Compound	Symmetry	Method	Result
KLi₂Bi	Pmmn, #59	r2SCAN+rVV10	nearest neighbours (Li–Bi) 2.86 Å; nearest neighbours (K–Li) 3.53 Å
InSnSb	Cm, #8	r2SCAN+rVV10	plasma frequency 6.33 eV; rms Fermi velocity 10.7 ×10⁵ m/s; resistivity times mean free path 13.7 ×10⁻¹⁶ Ω m²; lowest plasma frequency 4.51 eV; highest plasma frequency 7.70 eV; resistivity times mean free path along best axis 9.64 ×10⁻¹⁶ Ω m²
IrB₃	P6₃/mmc, #194	r2SCAN meta-GGA	mean interband ε2 from 800 to 2500 nm 10
Ca₂AlTiSi₂O₉F	P-1, #2	r2SCAN meta-GGA	electrons per atom (filled shells, O 2p) 5.2; band centre from the valence band top (filled shells, O 2p) -2.22 eV; electrons per atom (filled shells, F 2p) 5.7; band centre from the valence band top (filled shells, F 2p) -5.18 eV
MgScAlO₄	Imma, #74	r2SCAN meta-GGA	formation energy -3.35 eV per atom
Tb₁₀B₂Br₁₅	P-1, #2	r2SCAN+rVV10	resistivity times mean free path along worst axis 194 ×10⁻¹⁶ Ω m²
MgAs2S4	C2/m	r2SCAN+rVV10 shifted to the HSE06 gap	computed onset above band gap 0.05 eV; onset of direct absorption at 10 per μm 2.49 eV; direct absorption at 589 nm 4.5 per μm; efficiency of an ideal solar cell 0.5 μm thick by direct absorption 29.9 %
Ni4AuSe8	F-43m	r2SCAN meta-GGA	field gradient Vzz (Ni) -0.64 ×10²¹ V/m²; field gradient's asymmetry (Ni) 0.00; quadrupole coupling size (Ni) 2.52 MHz; highest NQR line (Ni) 1.26 MHz; field gradient Vzz (Au) 0.00 ×10²¹ V/m²
YMgAgIn	F-43m, #216	r2SCAN meta-GGA	colour CIELAB (L*) 74; colour CIELAB (a*) 2; colour CIELAB (b*) -7; colour CIELAB (C*) 8
Ti₂RhGa	F-43m, #216	r2SCAN meta-GGA	interband ε2 (3 eV) 18; interband ε2 (5 eV) 10
K₂TlLaI₆	R3, #146	r2SCAN+rVV10	mean Bader basin volume (K) 23.2 Å³; mean Bader basin volume (Tl) 33.6 Å³; mean Bader basin volume (La) 23.2 Å³; mean Bader basin volume (I) 57.6 Å³
C₆H₂₂Cl₄N₂Sn	P-1, #2	r2SCAN+rVV10	elastic constant (C24) -0.6 GPa; elastic constant (C25) 2.5 GPa; elastic constant (C26) -0.3 GPa; elastic constant (C34) 3.1 GPa; elastic constant (C35) 1.9 GPa; elastic constant (C36) 0.3 GPa
Cr2NiIr	P4/mmm	r2SCAN meta-GGA	resistivity times mean free path along worst axis 9.18 ×10⁻¹⁶ Ω m²
YPt₂GeSi	P4/nmm, #129	r2SCAN meta-GGA	elastic constant (C11) 196 GPa; elastic constant (C12) 111 GPa; elastic constant (C13) 144 GPa; elastic constant (C33) 197 GPa; elastic constant (C44) 53.9 GPa; elastic constant (C66) 15.2 GPa
Na3PaPu2Te6	C2/m	r2SCAN+rVV10	site moments (Pa) 1.19 μB; site moments (Pu) 5.21 μB
RuIrGaGe	F-43m, #216	r2SCAN meta-GGA	absorption of a small sphere in water (400 to 700 nm) 13 μm²/μm³; absorption of a small sphere in water (700 to 1350 nm) 6.5 μm²/μm³